DFT results

When interstitial H near the interface of SiO2 on Si(001) under 1.5% biaxial compression (d = 0.5 Å from interface 1 into a-SiO₂, bonding: 1 Si (q = +1), 1 Si (q = -1)) is calculated with HSE06 (remark: one site in one model), the net magnetic moment (spin only) in charge state -1 is 0.00 μ_B, the nearest-neighbour distance of the H atom (H–Si), q = -1 is 1.486 Å and the IAO partial charge on H (charge state -1) is -0.18 e.